First-principles data

With Boltzmann equation in PET-MAD, on a structure that the potential relaxed and DFT didn't, we obtain for BiPO4 [No. 154] (temperature: 300) a share of the lattice thermal conductivity that is tunnelling between modes at 300 K by the Boltzmann equation in a learned potential of 33 %, a share of the heat-carrying phonons' scattering that is by four-phonon collisions at 300 K by the Boltzmann equation in a learned potential of 20 % and a free path beyond which half of the heat is carried at 300 K by the Boltzmann equation in a learned potential of 4.9 nm.
Calculations on RbK2TbCl6 [No. 146] with r2SCAN (remark: without LO-TO splitting) yield a highest zone-center phonon of 269 cm⁻¹.
Calculations on CaIn2Te [I4/mmm] (substrate: InAs(001)) with r2SCAN+rVV10 yield a strain at the best simple match to InAs(001) of 1.6 %, a strain at the best match to InAs(001) that keeps its symmetry of 1.6 %, a strain at the best simple match to InAs(001) that keeps its symmetry of 1.6 % and a smallest cell that fits InAs(001) within 2% of 18 Å².
With r2SCAN, we obtain for CaP3 [No. 2] a density of 2.72 g/cm³, an energy above competing phases of -25 meV/atom, a cohesive energy of 3.81 eV/atom and a states at Fermi level of 0.00 per eV per atom.
Calculations on Ti3O5 [No. 71] with r2SCAN+rVV10 yield a magnetic moment of 0.00 μB per atom.
With HSE06, we obtain for Lu2Cu2HgSe5 [No. 160] a formation energy of -1.15 eV per atom.
Calculations on Sn3SeS2 [No. 198] with r2SCAN yield a magnetic moment of 0.00 μB per atom.
Calculations on SrSn3As4 [No. 166] with r2SCAN+rVV10 yield a volume of 24.8 Å³ per atom.
With phonons alone in PBEsol, at 300 K, we obtain for Mg2RhPd [No. 225] a mean free path of electrons at 300 K of 39.2 nm.
With r2SCAN, we obtain for YAuS2 [R-3m] a volume of 26.7 Å³ per atom.
With r2SCAN+rVV10, we obtain for LiRaBr3 [Pm-3m] a volume of 27.9 Å³ per atom.
Calculations on MgNi3B2 [No. 180] with r2SCAN yield a magnetic moment of 0.00 μB per atom.
Calculations on Ba2SrW2O9 [P-1] with PBEsol yield a volume of 15.7 Å³ per atom.
Calculations on NaFe2As2 [No. 139] with PBEsol yield a largest atomic moment of 0.92 μB, a magnetisation of 0.00 T, a size of the spin polarisation at Fermi level of 0.0 % and a lead of parallel spins over the best other order of -17 meV per magnetic atom.
With r2SCAN, we obtain for cubic CdO2 [No. 205] a mean mass of the heavier carrier of 2.51 mₑ and a ratio of the heavier carrier's mean mass to the lighter one's of 2.03.
With PBEsol, we obtain for NaTc3O9 [No. 164] a spin polarisation of the current, negative for the minority spin of 0.0 %.